Computed values

| formula | space group | method | magnetic moment per atom [μB/atom] |
|---|---|---|---|
| Sr6NiIn2 | P-62m | r²SCAN | 0.00 |